Calculated properties

compound	space group	method	remark	result
InGa2P2As	Cm	PET-OMAD-S (machine-learned potential)	without LO-TO splitting	highest zone-center phonon 357 cm-1
molybdenum ruthenium silicide (MoRu3Si2)	P4/mmm	GGA-PBEsol	-	resistivity times mean free path, ρλ (along c) 29.54 10⁻¹⁶ Ω m²